crystal	symmetry	case	theory	remark	result
HfNi3Si2Ge2	Pm	at 3 GPa	LDA	-	electronic density of states near the Fermi level (within about 0.2 eV) 0.425 states/eV per atom
rhombohedral TaSi4C5	R3m, rhombohedral	-	PBE	-	electronic density of states near the Fermi level (within about 0.2 eV) 0.240 states/eV per atom
cubic In	Im-3m, cubic	-	r2SCAN	-	electronic density of states near the Fermi level (within about 0.2 eV) 0.455 states/eV per atom; mean magnitude of the group velocity on the Fermi surface 15.49 10⁵ m/s
hexagonal BP	P-6m2, hexagonal	-	GFN1-xTB (tight binding)	-	electronic density of states near the Fermi level (within about 0.2 eV) 0.416 states/eV per atom; mean magnitude of the group velocity on the Fermi surface 10.36 10⁵ m/s; total energy per atom referenced to the wurtzite (B4) structure 1141 meV per atom
orthorhombic CoVSe4	Cmmm, orthorhombic	with the lattice vectors of CoVS4	PBE	-	electronic density of states near the Fermi level (within about 0.2 eV) 0.541 states/eV per atom
WTiSe3Te	-	2D sheet, under an in-plane biaxial strain of -1.5%	revPBE	-	electronic density of states near the Fermi level (within about 0.2 eV) 0.541 states/eV per atom
trigonal MoReS3Se	P3m1, trigonal	-1% (0001) biaxial strain	optB88-vdW	-	electronic density of states near the Fermi level (within about 0.2 eV) 0.367 states/eV per atom
hexagonal ZrSSe	P-6m2, hexagonal	-	revTPSS	doubtful	electronic density of states near the Fermi level (within about 0.2 eV) 0.229 states/eV per atom
1T-HfTe2	P-3m1	-	r2SCAN+D3(BJ)	-	electronic density of states near the Fermi level (within about 0.2 eV) 0.161 states/eV per atom; mean magnitude of the group velocity on the Fermi surface 3.652 10⁵ m/s; G_VRH 20.55 GPa; Hill-averaged Young's modulus 48.90 GPa; c11 81.65 GPa; c12 14.91 GPa
ScMn2AlAs	I4mm	-	r2SCAN	-	electronic density of states near the Fermi level (within about 0.2 eV) 0.543 states/eV per atom; degree of spin polarisation around E_F -24.81 %; maximum site-projected spin moment 2.642 μB
hexagonal WVS4	P-6m2, hexagonal	-	optB88-vdW	-	electronic density of states near the Fermi level (within about 0.2 eV) 0.376 states/eV per atom; degree of spin polarisation around E_F -31.70 %; maximum site-projected spin moment 0.584 μB
ZrPtSe4	P-3m1	-0.8% biaxial strain in the (0001) plane	GFN1-xTB (tight binding)	doubtful: it relaxed to a cell whose proportions differ from the given one's by over 8%	electronic density of states near the Fermi level (within about 0.2 eV) 0.354 states/eV per atom; total energy per atom referenced to zero strain 0.809 meV per atom; mean in-plane stress (negative in compression) -0.895 GPa